Calculated properties

A Si dangling bond (backed by two Si and one Ge, a model of the Pb1 centre) near the interface of SiO2 layer on Si0.5Ge0.5(001) strained to match silicon in-plane (depth in Si0.5Ge0.5 = 1.0 Å, relative to interface 1) was studied in HISS (remark: one site in one model; shallow levels aren't counted), where its preferred charge state in the p-type limit (Fermi level at the Si0.5Ge0.5 VBM) equals 0.00 e and its favored charge state under n-type-limit conditions, EF = EC of Si0.5Ge0.5 equals -1 e. interstitial H near the interface of pseudomorphic Si0.5Ge0.5 on Si(001) (distance from interface 1 1.4 Å into Si0.5Ge0.5, charge +1 structure bonded to 1 Ge + 1 Si, charge -1 structure bonded to 1 Si) was studied in r2SCAN meta-GGA (remark: one site in one model; shallow levels aren't counted; its depth differs with its charge), where its preferred charge state in the p-type limit (Fermi level at the Si0.5Ge0.5 VBM) equals 1 e and its favored charge state under n-type-limit conditions, EF = EC of Si0.5Ge0.5 equals -1 e. interstitial H near the interface of HfO2/SiO2 on Si0.5Ge0.5(001) strained to Si (0.3 Å into the Si0.5Ge0.5 from interface 1, the upper (001) face of Si0.5Ge0.5 against SiO2, bonded to 1 Ge + 1 Si at charge +1, bonded to 1 Si at charge -1) was studied in HSE06 hybrid DFT (remark: one site in one model; shallow levels aren't counted), where its preferred charge state in the p-type limit (Fermi level at the Si0.5Ge0.5 VBM) equals 1 e and its favored charge state under n-type-limit conditions, EF = EC of Si0.5Ge0.5 equals -1 e.